Y2Pd2In (P4/mbm) by r2SCAN -> bulk modulus 92 GPa